DFT-PBEsol predicts that LuSi2NbO8 in I-4 has a heat of formation of -2.9 eV atom⁻¹.
HSE06+D3(BJ) gives S₅SeSn₃ in R3, no. 146 (remark: without LO-TO splitting) a top zone-centre optical mode of 346 cm^-1.